r2SCAN run on MnPd5In4 (P4/mmm) finished: main component V_zz of the EFG tensor at Mn = 1.81 ×10²¹ V/m², asymmetry parameter of the electric field gradient at Mn = 0.00, magnitude of the Mn quadrupole coupling constant = 14.4 MHz, highest Mn NQR frequency = 4.33 MHz
r2SCAN run on Sc3Mg2Ni2 (Cmmm) finished: Θ_CW = 80 K, energy span of the magnon dispersion = 183 meV
r2SCAN shifted to the HSE06 gap + spin-orbit coupling run on CsK5I6 (C2/m) finished: static index of refraction (electronic only) = 1.72, clamped-ion dielectric permittivity ε(∞) = 2.96, refractive index at 589 nm = 1.76, long-wavelength Δn = 0.000, double refraction for 589 nm light = 0.000, V_d = 26
r2SCAN+rVV10 run on CuS2BrO8 (C2/m) finished: μ_Cu = 0.68 μ_B, μ_Br = -0.15 μ_B
HSE06 run on C3H10N2O3 (P21/c) finished: calculated direct gap E_g^dir = 6.89 eV, calculated band gap with SOC = 6.75 eV
r2SCAN run on Cs2AgP2O7 (Cc) finished: electron DOS effective mass = 6.9 m_0, effective DOS N_c (T = 300 K) = 4.6e+20 per cm³, energy separation to the next conduction band of the same spin = 0.00 eV, effective mass (holes) = 7.8 m_0, valence band DOS mass = 6.0 m_0, N_v at room temperature = 3.7e+20 per cm³
r2SCAN run on YAM (Y4Al2O9) finished: shear modulus = 70.1 GPa, Young modulus = 181 GPa, ν = 0.29, calculated density = 4.51 g/cm3, bulk modulus = 143 GPa, elastic anisotropy index Aᵁ = 0.07 [observed: density 4.497 g/cm³ (ceramic, 99.5% dense, spark plasma sintered at 1800 C, Archimedes)]
r2SCAN run on NaAg2GaF6 (P21/c) finished: electron DOS effective mass = 0.50 m_0, effective DOS N_c (T = 300 K) = 8.7e+18 per cm³, ΔE to next CB = 2.42 eV, effective mass (holes) = 23 m_0, valence band DOS mass = 18 m_0, N_v at room temperature = 1.9e+21 per cm³